{"formula": "Li2PbZnO4", "sg": "Pc", "xc": "r2SCAN+rVV10", "mass per unit volume [g/cm³]": 6.02, "energy above the convex hull of competing phases [meV/atom]": 29, "E_coh [eV/atom]": 4.04}
{"formula": "Ba3Si4H2", "sg": "R-3m, No. 166", "xc": "r2SCAN+rVV10", "mass per unit volume [g/cm³]": 4.15, "E_coh [eV/atom]": 3.88, "density of states at the Fermi level [per eV per atom]": 0.162}
{"formula": "Li2Ca2O3", "sg": "Immm", "xc": "r2SCAN meta-GGA", "mass per unit volume [g/cm³]": 2.82, "energy above the convex hull of competing phases [meV/atom]": 312, "E_coh [eV/atom]": 4.64}
{"formula": "BaYb4Si5", "sg": "Cmcm, No. 63", "case": "no spin", "xc": "r2SCAN+rVV10", "mass per unit volume [g/cm³]": 6.50, "E_coh [eV/atom]": 4.22, "density of states at the Fermi level [per eV per atom]": 0.904}
{"formula": "rubidium oxide", "sg": "P-3m1, No. 164", "experiment": "Rb2O (Fm-3m): cohesive energy = 179.8 kcal/mol, or 2.599 eV per atom (experimental atomization energy per formula unit); Rb2O (cubic, Fm-3m): density = 4 g/cm³ (298 K)", "xc": "r2SCAN+rVV10", "mass per unit volume [g/cm³]": 3.69, "E_coh [eV/atom]": 2.56}
{"formula": "WTeSe", "sg": "P-3m1", "xc": "vdW-DF-cx", "mass per unit volume [g/cm³]": 9.64, "energy above the convex hull of competing phases [meV/atom]": 41}
{"formula": "Ti2InB2", "sg": "P-6m2, No. 187", "xc": "DFT (PBE)", "mass per unit volume [g/cm³]": 5.91, "energy above the convex hull of competing phases [meV/atom]": -35, "E_coh [eV/atom]": 5.81, "density of states at the Fermi level [per eV per atom]": 0.29}
{"formula": "ZrSnBr6", "sg": "P312", "xc": "r2SCAN+rVV10", "mass per unit volume [g/cm³]": 4.25, "energy above the convex hull of competing phases [meV/atom]": -1, "E_coh [eV/atom]": 3.59}